We ran r²SCAN on Ge on Ru's site in amorphous Ru50Ti50 (mean over sites) (remark: this method missed its lab check; a learned potential made the glass; sites were chosen for an easy hop of the host's atom) and found that its activation energy offset from ruthenium self-diffusion by vacancy hopping (migration energy difference minus vacancy binding energy) is -0.27 eV.
We ran PBEsol on r2SCAN geometries on Ta on Ru's site in amorphous Ru72B28 (mean over sites) (remark: the same calculation in r2SCAN missed its lab check; a learned potential made the glass; some hops differ from the host atom's; only 2 sites gave a value; sites were chosen for an easy hop of the host's atom) and found that its activation energy offset from ruthenium self-diffusion by vacancy hopping (migration energy difference minus vacancy binding energy) is -0.54 eV.
We ran PBEsol on r2SCAN geometries on rhenium in place of an ruthenium atom in amorphous Ru$_{80}$P$_{20}$ (mean value over the sites sampled) (remark: the same calculation in r2SCAN missed its lab check; a learned potential made the glass; sites were chosen for an easy hop of the host's atom) and found that its activation energy offset from ruthenium self-diffusion by vacancy hopping (migration energy difference minus vacancy binding energy) is 0.18 eV.
We ran r²SCAN on V substituted at the Ru position in non-crystalline Ru$_{70}$Ta$_{30}$ (mean value over the sites sampled) (remark: this method missed its lab check; a learned potential made the glass; sites were chosen for an easy hop of the host's atom) and found that its activation energy offset from ruthenium self-diffusion by vacancy hopping (migration energy difference minus vacancy binding energy) is -0.30 eV.